Calculations on the reaction Ni(tmeda)Cl2* + Si* → Ni(tmeda)Cl* + SiCl* on Ni/Si-terminated NiSi(111) (tmeda: tetramethylethylenediamine) with RPBE//rev-vdW-DF2 (remark: the surface itself rearranges; a much lower path may exist; only an estimate, as no saddle converged; further bonds break past the saddle) yield an ETS − EIS, with the reactants adsorbed separately as the initial state of 1.49 eV.

With r2SCAN+rVV10//rev-vdW-DF2, we obtain for CF4(ads) → CF3(ads) + F(ads) on the Rh(211) surface (remark: the same calculation in rev-vdW-DF2 missed its lab check; the energy of spin polarization is rev-vdW-DF2's; may be too high, as its change with spin is borrowed; the slab's lower magnetic state isn't used) an activation energy (Ea) relative to the adsorbed reactant state of 1.83 eV and an ETS relative to the gas-phase reactant of 1.55 eV.

With rev-vdW-DF2//r2SCAN+rVV10, we obtain for a full inhibitor layer of (dimethylamino)trimethylsilane (bound by SiMe3(NMe2) + H* → SiC3H9* + C2H7N) on Si(100)-(2×1), with one OH and one H on each dimer, and every OH on the same side of the row (1.18 nm² cell, 3.4 molecules per nm²) (remark: r2SCAN+rVV10 missed its lab check on layers' densities and losses) a mean reaction energy per molecule of -0.81 eV and a reaction energy for returning the most weakly bound molecule to the layer of -0.87 eV.

With ωB97M(2)//PBE0-D3(BJ), we obtain for the gas-phase reaction Si(nPr)Cl3 → SiHCl3 + propene (remark: not checked against measurements) a one-step activation enthalpy at 298 K of 325.6 kJ mol⁻¹.

With r2SCAN, we obtain for a Ga atom (neighbours O at 1.84, 1.85, 1.88 and 1.88 Å; H at 2.18 Å; nearest metal Zn at 2.85 Å; 2.18 Å from the defect) at interstitial H (charge 0; as H on metal; nearest metals Zn at 1.7 Å, Ga at 2.2 Å, Zn at 2.8 Å, Ga at 2.8 Å and Ga at 3.0 Å) in InGaZnO4 in the amorphous phase (remark: a learned potential made the glass; this form is never the stable one in HSE06) a Ns↑ − Ns↓ in the atom's PAW sphere of -0.004 electrons, a p-projected spin density integrated over the atomic PAW sphere of -0.002 electrons and a d component of the site-projected spin magnetisation (PAW sphere) of 0.007 electrons.

Calculations on gaseous RhOF2⁺ (singlet, cation of: difluorooxorhodium) with B2GP-PLYP-D3(BJ)//ωB97X-D3(BJ) (remark: a ground state's spin is unsure) yield a S–T gap E_triplet − E_singlet (without ZPVE) of 0.84 eV and an electronic energy of the quintet relative to the singlet of 1.59 eV.

With rev-vdW-DF2, we obtain for N(CH3)2* + N2H4* → HN(CH3)2* + NH2NH* on W(110) (remark: this method missed its lab check) an ETS − EIS, with the reactants adsorbed separately as the initial state of 0.53 eV.

With scalar-relativistic PBE0, we obtain for a free pair of neutral bromine and antimony atoms (lowest electronic state found, relative to the separated-atom limit) (remark: not checked against measurements) a pair potential V(r) at r = 0.3 Å of 10560.4 eV, a pair potential V(r) at r = 0.35 Å of 7188.5 eV, a pair potential V(r) at r = 0.4 Å of 5055.3 eV, a pair potential V(r) at r = 0.45 Å of 3560.4 eV, a pair potential V(r) at r = 0.5 Å of 2586.2 eV and a pair potential V(r) at r = 0.6 Å of 1474.7 eV.

With ωB97M-V//ωB97X-D3(BJ), we obtain for the homogeneous gas reaction in which RhH(CO)4 and SiH2Cl2 swap ligands to yield RhCl(CO)4 and SiH3Cl (remark: not checked against measurements) a heat of reaction ΔH at 298 K of 88.3 kJ mol⁻¹, a Gibbs free energy of reaction at 100 °C and 1 bar of 88.6 kJ mol⁻¹, a Gibbs free energy of reaction at 200 °C and 1 bar of 89.0 kJ mol⁻¹, a Gibbs free energy of reaction at 300 °C and 1 bar of 89.3 kJ mol⁻¹ and a Gibbs free energy of reaction at 400 °C and 1 bar of 89.7 kJ mol⁻¹.

Calculations on a Ga atom (bonded to 6 O; 3.50 Å from the defect) at an O vacancy (charge +2; the missing O was bonded to 1 In and 2 Ga; nearest metals Ga at 1.8 Å, Ga at 2.2 Å, In at 2.7 Å, Ga at 3.5 Å and Ga at 3.5 Å) in amorphous In-Ga oxide (In:Ga = 1:2) with r2SCAN (remark: not checked against measurements; a learned potential made the glass; includes a lasting rearrangement of the glass; without the cell's charged background, about 0.2 eV higher per unit of positive charge; with the core hole its sign may differ) yield an initial-state Ga 1s binding energy relative to the average for gallium in the defect-free film of -0.08 eV and a ΔEB(Ga 1s, initial state) with respect to the same site in the defect-free cell of -0.20 eV.

Calculations on the reaction Cu(hfac)2* → Cu(CF3C(O)CC(CF3)O)(hfac)* + H* on Al-terminated θ-CuAl2(001) (hfac: hexafluoroacetylacetonate) with rev-vdW-DF2 (remark: this method missed its lab check; the surface itself rearranges; it probably has a faster way to split) yield an activation energy (Ea) relative to the adsorbed reactant state of 2.24 eV and an ETS relative to the gas-phase reactant of -3.92 eV.

With rev-vdW-DF2, we obtain for the reaction NiCp(NO)* + O* → Ni(cyclo[CCHCHCHCH])(NO)* + OH* on Ni(111) (remark: this method puts whole depositions too far uphill; a ligand is bound by another atom than usual) a ΔE_rxn (species adsorbed separately) of -0.36 eV.